Computed values

hydroxylated m-HfO2(-111) with terminal and bridging OH coverages of 2.3 and 2.3 nm⁻², C atom (in C9H17N2Zr; bonded to H, 2 C and Zr; one of 5 alike) of the adsorbed product of the step O-H* + ZrCp(NMe2)3 → O-Zr(C5H5)(NMe2)2* + HNMe2, θ = 0.76 nm⁻² by PBEsol ΔSCF on r²SCAN+rVV10 geometries (remark: not checked against measurements; the product may have lower forms) -> ΔE_B(C 1s) relative to C(H, 2 C, Zr) in gaseous ZrCp(NMe2)3 -0.22 eV
clean, distorted cubic TaN(100) surface, C atom (bonded to H and 2 C; one of 2 alike) of intact adsorbed CoCp2, θ = 0.65 nm⁻² by PBEsol ΔSCF on r²SCAN+rVV10 geometries (remark: not checked against measurements; the thin slab distorts; the surface is metastable, as it has a lower form; partly dissociated, with a bond stretched by over 18%; the slab is probably too thin, so it may be 0.4 eV off) -> E_B(C 1s) + Φ(adsorbate-free surface) − E_B(C 1s of C bonded to 4 H in gas-phase CH4) -2.84 eV
bare amorphous Al2O3, C atom (bonded to 3 H and C) of intact adsorbed EtSH, coverage 0.90 per nm² by r²SCAN ΔSCF on r²SCAN+rVV10 geometries (remark: not checked against measurements; one small patch, and a learned potential made the glass; at best metastable, as a reacted form is lower) -> C 1s BE shift referenced to C with 3 H and one C as bonded neighbours in ethanethiol vapour 0.07 eV, initial-state part of the C 1s shift (relative to C bonded to 3 H and C in gaseous EtSH) 0.97 eV, final-state (screening) part of the C 1s shift (relative to C bonded to 3 H and C in gaseous EtSH) -0.90 eV
dehydrated amorphous SiO2 with strained, exposed Si sites and 1.4 free OH/nm², C atom (in C5HF6O2; bonded to O and 2 C; one of 2 alike) of reacted hexafluoroacetylacetone (enol) (split into C5HF6O2 (on Si) and H (on O)), θ = 0.69 nm⁻² by r²SCAN ΔSCF on r²SCAN+rVV10 geometries (remark: not checked against measurements; one small patch, and a learned potential made the glass; the surface is metastable, as it has a lower form; other products may be lower) -> core-level C 1s binding-energy shift (relative to C bonded to O and 2 C in gaseous Hhfac, a mean over 2 such atoms) -0.61 eV, initial-state part of the C 1s shift (relative to C bonded to O and 2 C in gaseous Hhfac, a mean over 2 such atoms) -0.11 eV, final-state (screening) part of the C 1s shift (relative to C bonded to O and 2 C in gaseous Hhfac, a mean over 2 such atoms) -0.50 eV
Ge(100)-(2×1) with every dimer capped by one OH and one H, the OH groups aligned on one side of the row, C atom (in C8H24N4Ta; bonded to 3 H and N; one of 8 alike) of the adsorbed product of the step O-H* + Ta(NMe2)5 → O-Ta(NMe2)4* + HNMe2, θ = 0.78 nm⁻² by r²SCAN ΔSCF on r²SCAN+rVV10 geometries (remark: not checked against measurements; the product may have lower forms) -> ΔE_B(C 1s) relative to C bonded to 3 H and N in the free Ta(NMe2)5 molecule -0.46 eV, initial-state part of the C 1s shift (relative to C bonded to 3 H and N in gaseous Ta(NMe2)5) 0.49 eV, final-state (screening) part of the C 1s shift (relative to C bonded to 3 H and N in gaseous Ta(NMe2)5) -0.95 eV
clean TiN(100), C atom (in C2H6N; bonded to 3 H and N; one of 2 alike) of the adsorbed product of the step Sn(NMe2)4 → Sn(NMe2)3* + NMe2*, θ = 0.86 nm⁻² by RPBE ΔSCF on r²SCAN+rVV10 geometries (remark: not checked against measurements; the product may have lower forms; the hole is probably overscreened in this small cell) -> vacuum-referenced C 1s binding-energy shift (using the adsorbate-free surface work function) relative to C bonded to 3 H and N in gaseous Sn(NMe2)4 -2.16 eV
4H-carborundum, complex of a C-site vacancy and S substituting for C (V_{C}–S_{C}), 4H polytype, charge +2, on the C site with 4 Si at 1.89 Å and the C site with 4 Si at 1.88 to 1.90 Å, atom: C with 4 Si at 1.88 to 1.94 Å, 3.0 Å from the defect by r²SCAN ΔSCF (remark: such values missed their lab check) -> C 1s XPS chemical shift vs. the equivalent site in the defect-free crystal 0.93 eV, C 1s XPS chemical shift vs. the mean of all carbon sites in the defect-free crystal 0.95 eV, C 1s initial-state CLS vs. the equivalent site in defect-free bulk 1.11 eV, final-state relaxation contribution to the C 1s BE shift from the perfect-lattice value at the same site -0.18 eV
bare Mo(110) surface, C atom (in CH3; bonded to 3 H, and to 3 Mo of the surface) of reacted SiMe3F (split into C2H6FSi (on Mo) and CH3 (on Mo)), θ = 0.89 nm⁻² by RPBE ΔSCF on r²SCAN+rVV10 geometries (remark: not checked against measurements; other products may be lower) -> core-level C 1s binding-energy shift (relative to C bonded to 3 H and Si in gaseous SiMe3F, after adding the adsorbate-free surface's work function) -1.44 eV
SiO2 on the {0001} faces of 4H-SiC, C atom (bonded to 1 H at 1.08 Å and 3 Si at 1.85 to 1.86 Å; bonded to the added H; 3.9 Å into the 4H-SiC from the interface at the Si face (0001) of 4H-SiC) at a Si vacancy with added 3 H (charge -1; 3.4 Å into the 4H-SiC from the interface at the Si face (0001) of 4H-SiC) in a stack by PBEsol ΔSCF on HSE06 geometries (remark: atoms' shifts narrowly missed their lab check; one small model of the interface) -> E_B(C 1s, with defect) − E_B(C 1s, same atom without defect) -0.48 eV, C 1s ΔBE, initial-state part (with defect minus without, same atom) -0.75 eV, final-state relaxation contribution to the C 1s BE shift vs. the same atom with no defect 0.27 eV
bare Cu(111) surface, C atom (bonded to O and 2 C; one of 2 alike) of intact adsorbed acetylacetone (enol), θ = 1.14 nm⁻² by PBEsol ΔSCF on r²SCAN+rVV10 geometries (remark: not checked against measurements) -> core-level C 1s binding-energy shift (relative to C bonded to O and 2 C in gaseous Hacac, C-O 1.25 Å, C-C 1.43 to 1.50 Å, after adding the adsorbate-free surface's work function) -2.09 eV
clean RuAl(110), C atom (bonded to H, 2 C and Ru; one of 4 alike) of intact adsorbed tricarbonyl(1,3-cyclohexadiene)ruthenium, θ = 1.00 nm⁻² by PBEsol ΔSCF on r²SCAN+rVV10 geometries (remark: not checked against measurements) -> core-level C 1s binding-energy shift (relative to C bonded to H, 2 C and Ru in gaseous Ru(chd)(CO)3, a mean over 4 such atoms, after adding the adsorbate-free surface's work function) -1.87 eV
bare, unpassivated NiSi(010) (space group No. 62, Pnma setting, b shortest), C atom (bonded to 3 H and N; one of 3 alike) of intact adsorbed NMe3, θ = 0.89 nm⁻² by RPBE ΔSCF on r²SCAN+rVV10 geometries (remark: not checked against measurements; the thin slab distorts; the surface is metastable, as it has a lower form) -> core-level C 1s binding-energy shift (relative to C bonded to 3 H and N in gaseous NMe3, after adding the adsorbate-free surface's work function) -0.41 eV
Si(100)-(2×1), with one OH and one H on each dimer, and every OH on the same side of the row, C atom (bonded to 3 H and N; one of 4 alike) of intact adsorbed Hf(NEtMe)4, coverage 0.42 per nm² by r²SCAN ΔSCF on r²SCAN+rVV10 geometries (remark: not checked against measurements; the surface is metastable, as it has a lower form; at best metastable, as a reacted form is lower) -> C 1s core-level shift (CLS) vs. C bonded to 3 H and N in gas-phase TEMAH, averaged over 4 such atoms -1.01 eV, ΔBE_initial(C 1s) vs. C bonded to 3 H and N in gas-phase Hf(NEtMe)4, 4-atom mean 0.16 eV, ΔE_FS(C 1s) vs. ⟨C(3 H, N)⟩ over 4 atoms in Hf(NEtMe)4(g) -1.17 eV
bare Ta(110) surface, C atom (in C4F2; bonded to F and C, and to 3 Ta of the surface) of reacted hexafluorobutadiene (split into 4 × F (on Ta) and C4F2 (on Ta)), θ = 0.81 nm⁻² by RPBE ΔSCF on r²SCAN+rVV10 geometries (remark: not checked against measurements; other products may be lower) -> work-function-corrected C 1s BE shift (adsorbate-free surface Φ added) relative to C bonded to 2 F and C in gas-phase C4F6 -5.89 eV
hydroxylated anatase TiO2(001), with 4.7 terminal OH per nm², C atom (bonded to H and 2 C; one of 4 alike) of intact adsorbed benzotriazole, coverage 0.78 per nm² by r²SCAN ΔSCF on r²SCAN+rVV10 geometries (remark: not checked against measurements; the real surface's full reconstruction is left out) -> core-level C 1s binding-energy shift (relative to C bonded to H and 2 C in gaseous benzotriazole, a mean over 4 such atoms) -0.07 eV, initial-state part of the C 1s shift (relative to C bonded to H and 2 C in gaseous benzotriazole, a mean over 4 such atoms) 0.92 eV, final-state (screening) part of the C 1s shift (relative to C bonded to H and 2 C in gaseous benzotriazole, a mean over 4 such atoms) -0.99 eV
(0001) face of beta-Si3N4 bearing 6.0 OH and 6.0 NH species per square nanometre, C atom (in C12H33N4Zr; bonded to 3 H and C; C-C 1.51 Å) of reacted Zr(NEtMe)4 (turned into C12H33N4Zr (with H from the slab, on O)), θ = 0.67 nm⁻² by r²SCAN ΔSCF on r²SCAN+rVV10 geometries (remark: not checked against measurements; the surface is metastable, as it has a lower form; other products may be lower) -> C 1s CLS referenced to C bonded to 3 H and C in the free Zr(NEtMe)4 molecule 0.58 eV, initial-state part of the C 1s shift (relative to C bonded to 3 H and C in gaseous Zr(NEtMe)4) 1.22 eV, final-state (screening) part of the C 1s shift (relative to C bonded to 3 H and C in gaseous Zr(NEtMe)4) -0.64 eV
beta-Ga2O3 (010) (clean surface), C atom (in C2H5; bonded to 3 H and C) of reacted GaEt3 (split into C4H10Ga (on O) and C2H5 (on Ga)), θ = 0.73 nm⁻² by PBEsol ΔSCF on r²SCAN+rVV10 geometries (remark: not checked against measurements; the surface is metastable, as it has a lower form; other products may be lower) -> C 1s core-level shift with respect to C bound to 3 H and one C in gas-phase triethylgallium 0.13 eV
bare Al(111) surface, C atom (in C2H6N; bonded to 3 H and N; one of 2 alike) of reacted Sn(NMe2)4 (split into C6H18N3Sn (on Al) and C2H6N (on Al)), θ = 0.91 nm⁻² by PBEsol ΔSCF on r²SCAN+rVV10 geometries (remark: not checked against measurements; other products may be lower) -> vacuum-referenced C 1s binding-energy shift (using the adsorbate-free surface work function) relative to C bonded to 3 H and N in gaseous Sn(NMe2)4 -1.42 eV
hydroxylated monoclinic ZrO2(001) surface (7.5 bridging OH/nm²), C atom (in C9H21O3Ti; bonded to H, O and 2 C; one of 3 alike) of the adsorbed product of the step O-H* + Ti(OiPr)4 → O-Ti(OiPr)3* + iPrOH, θ = 0.93 nm⁻² by PBEsol ΔSCF on r²SCAN+rVV10 geometries (remark: not checked against measurements; the product may have lower forms) -> core-level C 1s binding-energy shift (relative to C bonded to H, O and 2 C in gaseous Ti(OiPr)4) -0.44 eV
bare Ru(0001) surface, C atom (bonded to 3 H and Si; one of 3 alike) of intact adsorbed SiMe3(NEt2), θ = 0.99 nm⁻² by r²SCAN ΔSCF on r²SCAN+rVV10 geometries (remark: not checked against measurements; the hole is probably overscreened in this small cell; a charge-transfer final state, so the main line may lie higher) -> core-level C 1s binding-energy shift (relative to C bonded to 3 H and Si in gaseous SiMe3(NEt2), after adding the adsorbate-free surface's work function) 0.58 eV
bare GaN(10-10), C atom (in C5HF6O2; bonded to O and 2 C, and to N of the surface) of reacted hexafluoroacetylacetone (enol) (split into C5HF6O2 (on Ga and N) and H (on N)), coverage 1.01 per nm² by PBEsol ΔSCF on r²SCAN+rVV10 geometries (remark: not checked against measurements; other products may be lower) -> change in carbon 1s binding energy from that of carbon bonded to O and 2 C in gaseous hexafluoroacetylacetone at heavy-atom distances of 1.23, 1.43 and 1.54 Å -1.75 eV
hydroxylated wurtzite ZnO(0001), with 5.6 bridging OH per nm², C atom (in C4H12InN2; bonded to 3 H and N; C-N 1.44 Å; one of 2 alike) of the adsorbed product of the step O-H* + In(NMe2)3 → O-In(NMe2)2* + HNMe2, coverage 0.92 per nm² by r²SCAN ΔSCF on r²SCAN+rVV10 geometries (remark: not checked against measurements; the slab has an unscreened polarization field; the product may have lower forms) -> core-level C 1s binding-energy shift (relative to C bonded to 3 H and N in gaseous In(NMe2)3) -2.53 eV, initial-state part of the C 1s shift (relative to C bonded to 3 H and N in gaseous In(NMe2)3) -1.71 eV, final-state (screening) part of the C 1s shift (relative to C bonded to 3 H and N in gaseous In(NMe2)3) -0.82 eV
bare rutile-phase SnO2 (110) substrate, C atom (in CHO2; bonded to H and 2 O) of reacted HCOOH (split into CHO2 (on Sn) and H (on O)), θ = 0.78 nm⁻² by HSE06 ΔSCF on r²SCAN+rVV10 geometries (remark: not checked against measurements; other products may be lower; less sure, as electrons probably drifted into a level that the hole pulls down) -> E_B(C 1s) − E_B(C 1s of gaseous HCOOH, site bonded to H and 2 O) -0.23 eV
bare Rh(111) surface, C atom (bonded to 3 H, and to 3 Rh of the surface) of intact adsorbed CH3, θ = 1.01 nm⁻² by RPBE ΔSCF on r²SCAN+rVV10 geometries (remark: not checked against measurements) -> E_B(C 1s) + Φ(adsorbate-free surface) − E_B(C 1s of C bonded to 4 H in gas-phase CH4) -1.77 eV
hydroxylated bixbyite Y2O3(111), with 3.1 bridging OH per nm², C atom (in C3H9Si; bonded to 3 H and Si; C-Si 1.87 Å; one of 2 alike) of reacted SiMe3Cl (split into C3H9Si (on O) and Cl (on Y)), coverage 0.52 per nm² by r²SCAN ΔSCF on r²SCAN+rVV10 geometries (remark: not checked against measurements; other products may be lower) -> C 1s XPS chemical shift vs. C bonded to 3 H and one Si in gas-phase TMCS -1.94 eV, C 1s ΔE_i, initial-state part, relative to C bonded to 3 H and Si in gaseous TMCS -1.00 eV, screening contribution to the C 1s binding-energy shift relative to C bonded to 3 H and Si in chlorotrimethylsilane vapour -0.94 eV
gaseous 1-methylcyclopentadiene (MeCpH), C atom (bonded to H and 2 C; C-C 1.35 to 1.46 Å; the lower in binding energy of 2 such), molecule in vacuo by CCSD(T) with a fixed core hole on r²SCAN+rVV10 geometries -> shift in C 1s core ionisation energy relative to carbon attached to 4 H in CH4 gas -0.82 eV
bare Ir(111) surface, C atom (in C2CoNO3; bonded to O and Co) of reacted Co(CO)3(NO) (split into C2CoNO3 (on Ir) and CO (on Ir)), θ = 0.98 nm⁻² by r²SCAN ΔSCF on r²SCAN+rVV10 geometries (remark: not checked against measurements; other products may be lower) -> C 1s BE shift (adsorbate-free surface WF added, ref. C bound to O and Co in Co(CO)3(NO) gas) -2.72 eV, initial-state part of the C 1s shift (relative to C bonded to O and Co in gaseous Co(CO)3(NO), after adding the adsorbate-free surface's work function) 0.05 eV, final-state (screening) part of the C 1s shift (relative to C bonded to O and Co in gaseous Co(CO)3(NO), after adding the adsorbate-free surface's work function) -2.77 eV
(100)-oriented Si0.5Ge0.5 with a bare surface (tilted dimers, p(2×2) superstructure), C atom (bonded to H and 2 C, and to Si of the surface) of intact adsorbed RuCp2, θ = 0.82 nm⁻² by HSE06 ΔSCF on r²SCAN+rVV10 geometries (remark: not checked against measurements; one random arrangement of the alloy; partly dissociated, with a bond stretched by over 18%) -> core-level C 1s binding-energy shift (relative to C bonded to H, 2 C and Ru in gaseous RuCp2) -0.89 eV
bare zinc-blende ZnS(110), C atom (bonded to 2 H, C and S) of intact adsorbed EtSH, θ = 0.82 nm⁻² by HSE06 ΔSCF on r²SCAN+rVV10 geometries (remark: not checked against measurements) -> C 1s core-level shift vs. C bonded to 2 H, C and S in gas-phase EtSH -0.40 eV
bare W(110) surface, C atom (bonded to 3 H and C) of intact adsorbed Si(nPr)Cl3, θ = 0.88 nm⁻² by r²SCAN ΔSCF on r²SCAN+rVV10 geometries (remark: not checked against measurements; at best metastable, as a reacted form is lower) -> core-level C 1s binding-energy shift (relative to C bonded to 3 H and C in gaseous Si(nPr)Cl3, after adding the adsorbate-free surface's work function) -1.11 eV, initial-state part of the C 1s shift (relative to C bonded to 3 H and C in gaseous Si(nPr)Cl3, after adding the adsorbate-free surface's work function) 0.73 eV, final-state (screening) part of the C 1s shift (relative to C bonded to 3 H and C in gaseous Si(nPr)Cl3, after adding the adsorbate-free surface's work function) -1.84 eV
bare AlN(10-10), C atom (in C2H6N; bonded to 3 H and N; C-N 1.43 Å) of reacted ZrCp(NMe2)3 (split into C9H17N2Zr (on Al and N) and C2H6N (on Al)), coverage 0.59 per nm² by r²SCAN ΔSCF on r²SCAN+rVV10 geometries (remark: not checked against measurements; other products may be lower) -> C 1s CLS w.r.t. C coordinated to 3 H and 1 N in the free CpZr(NMe2)3 molecule -0.23 eV, initial-state part of the C 1s shift (relative to C bonded to 3 H and N in gaseous ZrCp(NMe2)3) 1.07 eV, screening contribution to the C 1s CLS vs. C bonded to 3 H and N in gas-phase cyclopentadienyl tris(dimethylamido)zirconium -1.30 eV
hydroxylated hexagonal La2O3(0001), with 10.0 OH per nm², C atom (in C6H6N; bonded to N and 2 C) of the adsorbed product of the step OH* + aniline → NHPh* + H2O, coverage 0.83 per nm² by HSE06 ΔSCF on r²SCAN+rVV10 geometries (remark: not checked against measurements; one of several forms of this termination; the surface is metastable, as it has a lower form; the product may have lower forms; a little less sure, as it converged slowly) -> C 1s core-electron binding energy shift (ΔCEBE) relative to C bonded to N and 2 C in an isolated aniline molecule -1.95 eV